Simulation summary

r2SCAN+D4 predicts that monoclinic ZnC4N2H14Br4 (P21/c, monoclinic) has a G of 9 GPa and an E-modulus of 23 GPa.